Simulation summary

According to LAK ΔSCF on r2SCAN geometries, an In atom (with a share of the trapped electrons; neighbours O at 2.12, 2.17 and 2.63 Å; nearest metal Zn at 2.73 Å; 2.98 Å from the defect) at interstitial H (charge -1; as a hydroxyl; nearest metals In at 2.5 Å, Zn at 2.5 Å, In at 2.8 Å, Ga at 2.9 Å and In at 3.0 Å) in amorphous InGaZnO4 with a low mass density of 4.75 g cm⁻³ (remark: not checked against measurements; a learned potential made the glass; metals trap two of the electrons, and in HSE06 such forms are almost never as stable as charge +1; without the cell's charged background, about 0.2 eV higher per unit of positive charge) has a ΔBE(In 3d) relative to the In mean in the defect-free film of -0.17 eV.